With r2SCAN, we obtain for the (100) surface of AlZrTaO6 in P42nm (7.0 Å film) a theoretical E$_{gap}$ of 3.52 eV.
With PBEsol, we obtain for a (100)-oriented surface of Cu$_2$O (dicopper oxide) in P4$_3$2$_1$2 (3.7 Å film) (remark: doubtful: a label or description may not fit the structure that was computed) a surface energy per unit area of 0.58 J/m^2.
Calculations on Ag$_2$GeS$_3$ in Imm2 with PET-OMAD-S (machine-learned potential) yield a softest optical mode frequency at q = 0 (negative if unstable) of 35.50 cm⁻¹.
Calculations on a neutral W-on-Co antisite (site 1 of 4) in Nb2WCo9 in P4/mmm (48-atom cell, from the pure elements) with r2SCAN yield an E$_{form}$ of 1.04 eV.
Calculations on a (11$\bar{2}$0)-oriented surface of Al$_7$Ag$_2$ in P$\bar{3}$1m (7.6 Å film) with MGGAC yield a workfunction of 4.26 eV.
With HSE06, we obtain for Mg3ZnO4 in P-43m a theoretical maximum gap around the Fermi energy of 4.454 eV and a theoretical E$_{LUMO}$ − E$_{HOMO}$ of 4.454 eV.
With r2SCAN, we obtain for Al$_4$CoMn$_3$ in P4/mmm a unit-cell edge length a of 2.761 angstrom and a unit-cell parameter c of 13.54 angstrom.
With r2SCAN, we obtain for double perovskite MoCoSr$_2$O$_6$ in I4/m a DOS near E$_F$ (about ±0.4 eV) of 0.188 states/eV per atom and a largest local magnetic moment (spin contribution) of 2.690 μB.
Calculations on a (100)-oriented surface of IrTa$_4$ in I4/m (10.7 Å film) with HLE17 yield a DOS near E$_F$ (about ±0.2 eV) of 0.931 states/eV per atom.
With optPBE-vdW, we obtain for YLa$_3$Sb$_4$ in Cmmm a DOS near E$_F$ (about ±0.4 eV) of 0.171 states/eV per atom.
Calculations on a neutral arsenic monovacancy (site 3 of 3) in ordered In$_{1.5}$Ga$_{1.5}$NAs$_2$ in Cm (36-atom cell, from the pure elements) with r2SCAN+D3(BJ)-ATM yield an E$_{form}$ of 3.18 eV.
Calculations on CaGe2O5 in P-1 with BLYP yield a theoretical maximum gap around the Fermi energy of 2.886 eV and a theoretical E$_{LUMO}$ − E$_{HOMO}$ of 2.886 eV.
With HSE06, we obtain for a (001)-oriented surface of GaVO$_4$ (gallium orthovanadate) in C2/m (18.6 Å film) a mean distance to the closest neighbouring atom of 1.760 angstrom, a film thickness measured between the outermost atomic centers of 17.10 angstrom and a minimum atomic pair distance r$_{min}$ of 1.620 angstrom.
Calculations on ordered Na$_{0.5}$Li$_{0.5}$BaNb$_2$O$_6$ in I4/mmm with MS0 yield a formation enthalpy of -2.85 eV/atom.
With HSE06, we obtain for a thallium atom occupying a zinc lattice site (site 2 of 2) in ZnAs$_2$ (zinc diarsenide) in P2$_1$/c (6.25% Tl) a theoretical maximum gap around the Fermi energy of 0.764 eV and a theoretical E$_{LUMO}$ − E$_{HOMO}$ of 0.000 eV. Measurements on undoped ZnAs2 (P21/c) find a band gap of 0.92 eV.
With r2SCAN, we obtain for GaRu$_3$Ti$_2$ in P4/mmm a unit-cell edge length a of 3.059 angstrom and a unit-cell parameter c of 9.038 angstrom.
Calculations on the (001) surface of MnIr4 in I4/m (3.8 Å film) with PBEsol (remark: not the ground state) yield a surface energy per unit area of 3.17 J/m^2.
With PBEsol, we obtain for Rb2AgCoCl6 in P-3m1 an average electron effective mass of 1.74 m_0.
Calculations on a neutral carbon-on-aluminum antisite in AlTaHf$_2$C$_3$ in R3m (28-atom cell) with MS-PBEl yield a DOS near E$_F$ (about ±0.4 eV) of 0.302 states/eV per atom.
Calculations on an oxygen atom occupying a nitrogen lattice site (next to 2 Ta, 3 Ti and 1 Zr) in TaTi$_2$ZrN$_4$ in P2/m (1 in 16) with r2SCAN yield a DOS near E$_F$ (about ±0.4 eV) of 0.382 states/eV per atom.
Calculations on a (11$\bar{2}$0)-oriented surface of InHf$_4$C$_2$Sb in P$\bar{6}$m2 (8.3 Å film) with PET-OMat-S (machine-learned potential) yield a surface energy per unit area of 1.84 J/m^2.
Calculations on a neutral nickel-on-platinum antisite in Cu$_3$Ni$_2$Pt in Cm (36-atom cell) with PBEsol (remark: doubtful: the cells may be in different spin or electronic states, so their differences needn't come from the stated change) yield a DOS near E$_F$ (about ±0.4 eV) of 1.173 states/eV per atom and a total magnetization of the cell of 2.569 μB.
Calculations on a (110)-oriented surface of FeRu$_2$Nb in P4/mmm (4.4 Å film) with HSE06 yield a theoretical E$_{gap}$ of 0.00 eV.
Calculations on a neutral molybdenum monovacancy in ordered V$_3$W$_{0.5}$Mo$_{0.5}$ in Amm2 (32-atom cell) with PBEsol yield a DOS near E$_F$ (about ±0.4 eV) of 1.325 states/eV per atom.
With BLYP, we obtain for a sulfur atom occupying a phosphorus lattice site in HgSbP in P3m1 (1 in 24) (remark: doubtful: it includes the strain energy of another functional's geometry) a substitution energy E$_{sub}$ of 0.00 eV.
Calculations on LiAg2SbSe4 in I-4 with MS0 yield a theoretical maximum gap around the Fermi energy of 0.685 eV and a theoretical E$_{LUMO}$ − E$_{HOMO}$ of 0.556 eV.
Calculations on Ni$_3$Ta$_2$ in P4/nmm with HISS yield a DOS near E$_F$ (about ±0.4 eV) of 0.298 states/eV per atom.
With mBEEF, we obtain for a (11$\bar{2}$0)-oriented surface of InLi$_2$RbCl$_6$ in R$\bar{3}$ (12.7 Å film) an E$_{vac}$ − E$_{CBM}$ of 3.90 eV.
Calculations on the (101) surface of rutile MgF2 in P42/mnm (12.8 Å film) with LDA (remark: doubtful: it includes the strain energy of another functional's geometry) yield a surface energy per unit area of 0.97 J/m^2.
With PBEsol, we obtain for a (110)-oriented surface of CrTa$_8$ in I4/mmm (13.8 Å film) a surface energy per unit area of 2.59 J/m^2.
With HSE06, we obtain for the (11-20) surface of YHf2N3 in P-3m1 (6.5 Å film) (remark: doubtful: it includes the strain energy of another functional's geometry) a surface energy per unit area of 2.66 J/m^2.
With TM, we obtain for a (100)-oriented surface of Ag$_2$Se (disilver selenide) in Pnma (10.5 Å film) (remark: doubtful: it includes the strain energy of another functional's geometry) a surface energy per unit area of 0.31 J/m^2.